Rb2TiBr4I2 (space group C2/m) was studied in HSE06, where its shortest interatomic distance d_min equals 2.492 Å.
SrTcO3 (space group C2/m) was studied in r2SCAN, where its shortest interatomic distance d_min equals 1.827 Å.
MnFeS3 (space group P21/m) was studied in PBEsol, where its shortest interatomic distance d_min equals 2.165 Å.
Within r2SCAN, Sc2RhGeSi (space group C2/m) is found to have a shortest interatomic distance d_min of 2.354 Å.
Within HSE06, HfSnO4 (space group P2/c) is found to have a shortest interatomic distance d_min of 2.027 Å.
ZrCoSi (space group P21/m) was studied in r2SCAN, where its shortest interatomic distance d_min equals 2.300 Å.
Within r2SCAN, Nb2O3 (space group C2/c) is found to have a shortest interatomic distance d_min of 2.063 Å.
Within PBEsol, Au3Sn2Ge2 (space group C2/m) is found to have a shortest interatomic distance d_min of 2.494 Å.
CaMg5Sn6 (space group C2/m) was studied in r2SCAN, where its shortest interatomic distance d_min equals 3.066 Å.
FePd2Ni6 (space group C2/m) was studied in r2SCAN, where its shortest interatomic distance d_min equals 2.434 Å.
Within PBEsol, Fe7Ni3 (space group C2/m) is found to have a shortest interatomic distance d_min of 2.440 Å.
Within r2SCAN, SrCa3Zn (space group Cm) is found to have a shortest interatomic distance d_min of 3.038 Å.